Te2MoO9 [Cmmm] / DFT (PBE) (remark: doubtful: the gap is so narrow that the bands may be inverted) / harmonic mean of the directional hole effective masses 1.604 m_e
BeCd4Zn3Te8 [Pm] / DFT (r2SCAN) / harmonic mean of the directional hole effective masses 0.309 m_e
Pb2TiSnO6 [P4mm] / DFT (PBEsol) / harmonic mean of the directional hole effective masses 0.656 m_e
YIn2N3 [P-3m1] / PW91 (remark: doubtful) / harmonic mean of the directional hole effective masses 0.665 m_e
Y3CdAlS7 [P6_3], -0.75% equibiaxial strain in (0001) / DFT (PBE) (remark: doubtful) / harmonic mean of the directional hole effective masses 0.850 m_e
K2SeBr6 (potassium hexabromoselenate) [Fm-3m], +2% strain applied along the [111] axis / PBE+D3 (remark: doubtful) / harmonic mean of the directional hole effective masses 1.076 m_e
CsPbClI2 [Pmmm], at 4 GPa / DFT (PBE) / harmonic mean of the directional hole effective masses 0.363 m_e
ZrPtS4 [C2/m], +0.8% uniaxial strain along [001] / rVV10 / harmonic mean of the directional hole effective masses 0.824 m_e / strain-induced change in total energy 0.279 meV/atom / σ_uniaxial (tensile > 0) 0.573 GPa
Na2Bi2O3Se [Imm2] / DFT (PBE) / harmonic mean of the directional hole effective masses 1.026 m_e
MnZnTe2 [P-4m2], +0.75% equibiaxial strain in (001) / DFT (PBEsol) (remark: doubtful) / harmonic mean of the directional hole effective masses 0.825 m_e
ordered Hf0.75Ti0.25S2, nanosheet, with the lattice vectors of Hf3TiSe8 / DFT (PBEsol) / harmonic mean of the directional hole effective masses 0.226 m_e
PbTiO3 (PTO) [Pm-3m], with the lattice vectors of PbSnO3 / DFT (r2SCAN) (remark: doubtful) / harmonic mean of the directional hole effective masses 0.519 m_e
LaLuAl2O6 [R32] / DFT (PBE) (remark: doubtful) / harmonic mean of the directional hole effective masses 0.964 m_e
Na2LiAlH6 [Fm-3m], uniaxially strained by +2% along [110], zero transverse strain / DFT (PBEsol) (remark: doubtful) / harmonic mean of the directional hole effective masses 0.602 m_e
ordered ScIn0.5Ga0.5O3 [P-3m1] / DFT (PBE) / harmonic mean of the directional hole effective masses 0.689 m_e
ordered W0.5Mo0.5Te2 [P-6m2], -2.25% equibiaxial strain in (0001) / GLLB-SC / harmonic mean of the directional hole effective masses 0.562 m_e